crystal	space group	case	theory	remark	theoretical bandgap [eV]
monoclinic Zr2PtGe	P2_1/m	(0 1 0) slab, 5.9 Å thin film	HISS+SOC	-	0.0
monoclinic ordered Cs0.5Na0.5Mg0.5Cd0.5Sb	Cm	-	DFT-HSE06	-	0.8
rhombohedral NiCu	R-3m	(10-11) slab, 8.5 Å thin film	DFT-r2SCAN	-	0.0
RbAgAu2Se2	C2/m	-	DD-RSH-CAM	-	3.2
AgIn5	-	(010) film, about 13 Å thick, with Pb for the outermost In	DFT (LDA)	-	0.0
cubic TaO	Pm-3m	(1 1 0) slab, 6.9 Å thin film	DFT-PBEsol	-	0.0
rhombohedral Ti2Pt3Zn2	R-3m	-	DFT-r2SCAN	-	0.0
tetragonal BeTl2GeTe4	I-42m	(0 0 1) slab, 6.5 Å thin film	DFT-HSE06	-	0.8
Sr2CuFeO3S	P4/nmm	(100) surface, 3.8 Å film	HSE03	doubtful: a reported test of magnetic order or of stability may not show what is said of it	0.0
orthorhombic PbCdSnTe3	Imm2	-	r²SCAN+SOC	-	0.0
La3Bi2Te	Immm	(010) surface, 9.8 Å film	DFT-PBEsol	-	0.0
triclinic ordered CdSn0.5Ge0.5P1.5As0.5	P1	-	PBEsol+D3(BJ)	-	0.3
tetragonal ordered ZnS0.8Te0.2	I-4	(1 0 0) slab, 17.4 Å thin film	HISS	-	3.0
rhombohedral Ti2In2N	R-3m	(10-11) slab, 10.8 Å thin film	HISS	-	0.0
SnTe5	-	slab cut parallel to the (100) plane, about 11 Å thick, with sulfur in place of the outermost tellurium	DFT-HSE06	-	0.0
Sc2Si3	Fdd2	(100) surface, 6.7 Å film	DFT-PBEsol	-	0.0
tetragonal MnFe7	I4/mmm	(1 0 0) slab, 7.9 Å thin film	DFT-HSE06	-	0.0
AgSnMnTe3	P21/m	(010) surface, 8.1 Å film	DFT-PBEsol	-	0.0
orthorhombic Fe5NiAl6	Cmmm	(0 1 0) slab, 6.0 Å thin film	DFT-HSE06	-	0.0
monoclinic Hf2PtGa2	C2/m	-	HISS+SOC	-	0.0
rhombohedral CBiO3	R-3m	-	r²SCAN+rVV10	-	2.2
orthorhombic RuIrCo4	Amm2	(0 1 0) slab, 5.2 Å thin film	DFT-HSE06	-	0.0
hexagonal ScZrIn	P6_3/mmc	(10-10) slab, 8.6 Å thin film	rev-vdW-DF2	-	0.0
orthorhombic Mg3SSe2	Immm	(0 0 1) slab, 11.4 Å thin film	DFT-PBEsol	-	1.2
orthorhombic Rb2Tl3AgO2S	Pmm2	-	DFT-HSE06	-	0.8
monoclinic BaTa2Se6	C2/m	-	DFT (LDA)	-	0.7
tetragonal V5W4Ru	P4/mmm	(1 1 0) slab, 8.6 Å thin film	r²SCAN+D3(BJ)-ATM	-	0.0
trigonal ScAg2InO4	P-3m1	(10-10) slab, 11.2 Å thin film	DFT (LDA)	-	0.8
tetragonal Nb2Ru3Al	P4/mmm	(1 1 0) slab, 8.8 Å thin film	r²SCAN+D3(BJ)+SOC	-	0.0
Sc2ZrNiAu2Al3	-	slab cut parallel to the (010) plane, t_film ≈ 12 Å, surface ∥ parent {10-10}_hex, Cu replacing the outermost Au	DFT-HSE06	-	0.0
Zr2TiRuN4	P21/m	-	DFT-HSE06	-	0.0
tetragonal Co2PtNi2Al5	P4/mmm	(1 1 0) slab, 6.0 Å thin film	DFT-HSE06	-	0.0